Calculated properties

At the DFT-PBEsol level, PbSnHf4As6 (space group I-42m, no. 121) shows a DOS within ~0.4 eV of EF of 0.394 states/eV per atom. At the DFT-r2SCAN level, Cu4MgP2 (space group P42/mnm, no. 136) ((001) biaxial strain, ε∥ = -2.4%, ε⊥ = 0) shows a DOS within ~0.4 eV of EF of 0.133 states/eV per atom, an energy relative to the unstrained structure of 13.54 meV per atom and an average in-plane stress (σxx + σyy)/2 (tensile > 0) of -7.100 GPa. At the DFT (LDA) level, CdZnZrY (space group I4/mmm, no. 139) shows a DOS within ~0.4 eV of EF of 0.887 states/eV per atom. At the DFT-PBEsol level, Mg2CdZn3Se6 (space group P3m1) shows a DOS within ~0.4 eV of EF of 0.238 states/eV per atom. At the DFT-HSE06 level, Al3CuRuFe (space group I4/mmm, no. 139) shows a DOS within ~0.4 eV of EF of 0.241 states/eV per atom. At the DFT-HSE06 level, In6AuPt2Pd3 (space group Immm, no. 71) shows a DOS within ~0.4 eV of EF of 0.256 states/eV per atom. According to DFT (LDA), PbAg2STe2 (space group Cmc21, no. 36) has a DOS within ~0.4 eV of EF of 0.624 states/eV per atom. At the vdW-DF-cx level, La3Y2LuSb3Bi3 (space group Cm, no. 8) shows a DOS within ~0.4 eV of EF of 0.182 states/eV per atom. According to DFT-r2SCAN, NiRhMg4 (space group I422, no. 97) has a DOS within ~0.4 eV of EF of 0.432 states/eV per atom, an arithmetic mean of the Voigt and Reuss shear moduli of 32.54 GPa, a VRH Young's modulus of 84.30 GPa, a stiffness matrix element C11 of 100.5 GPa, a stiffness matrix element C12 of 68.23 GPa and a stiffness matrix element C13 of 39.28 GPa. According to r²SCAN+D3(BJ), La4SnSe2S (space group I4/mmm) has a DOS within ~0.4 eV of EF of 0.442 states/eV per atom and a La4SnSe3–La4SnS3 mixing energy (I4/mmm endmembers as reference) of 0.860 meV per atom. At the LAK level, Ag4Pd5 (space group I4/mmm, no. 139) shows a DOS within ~0.4 eV of EF of 0.526 states/eV per atom. At the DFT-r2SCAN level, A15 V3Ge (space group Pm-3n) shows a DOS within ~0.4 eV of EF of 1.200 states/eV per atom and a highest zone-center phonon frequency of the computed cell of 278.6 cm⁻¹. According to vdW-DF2, BiY6O12 (space group R-3, no. 148) ((11-20) biaxial strain, ε∥ = -4.5%, ε⊥ = 0) has a DOS within ~0.4 eV of EF of 0.488 states/eV per atom. At the DFT-r2SCAN level, V2W (space group I41/amd, no. 141) shows a DOS within ~0.4 eV of EF of 0.589 states/eV per atom. At the r²SCAN+SOC level, PtCuRu2O8 (space group Immm, no. 71) shows a DOS within ~0.4 eV of EF of 0.594 states/eV per atom. At the DFT-r2SCAN level, Zn3MgBa4Ge4 (space group I-42m, no. 121) shows a DOS within ~0.4 eV of EF of 0.151 states/eV per atom. According to AM05, indium antimonide-IV (space group Cmcm, no. 63) has a DOS within ~0.4 eV of EF of 0.378 states/eV per atom. At the DFT-PBEsol level, Hf2ZrC (space group C2/m) shows a DOS within ~0.4 eV of EF of 0.829 states/eV per atom, a highest zone-center phonon frequency of the computed cell of 605.0 cm⁻¹ and a Zr3C–Hf3C mixing energy (Immm endmembers as reference) of 8.374 meV per atom. At the r²SCAN+rVV10 level, VZr2N3 (space group C2/m, no. 12) shows a DOS within ~0.4 eV of EF of 0.321 states/eV per atom, a spin polarisation in the vicinity of the Fermi level of 24.41 % and a max. atomic spin moment ms of 1.940 μB. At the DFT-PBEsol level, In2Sc4Y2PN (space group I4/mmm, no. 139) shows a DOS within ~0.4 eV of EF of 0.498 states/eV per atom, an arithmetic mean of the Voigt and Reuss shear moduli of 57.63 GPa, a VRH Young's modulus of 141.5 GPa, a highest zone-center phonon frequency of the computed cell of 479.7 cm⁻¹, a Poisson's ratio from the Hill-averaged bulk and shear moduli of 0.228 and a polycrystalline longitudinal sound velocity of 5.770 km s⁻¹. At the BEEF-vdW level, Zn6AuPdIr4 (space group I4/mmm, no. 139) shows a DOS within ~0.4 eV of EF of 0.469 states/eV per atom. At the DFT-r2SCAN level, Nb4Zr4SiGe3 (space group I4mm, no. 107) shows a DOS within ~0.4 eV of EF of 0.454 states/eV per atom. At the DFT-HSE06 level, CoGe2 (space group Cmce) (+5.4% shear strain between [001] and [100]) shows a DOS within ~0.4 eV of EF of 0.268 states/eV per atom, an energy relative to the unstrained structure of 8.915 meV per atom and a tangential stress of 3.778 GPa. According to rSCAN, BaSrNb2O6 (space group Fm-3m) has a DOS within ~0.4 eV of EF of 0.256 states/eV per atom.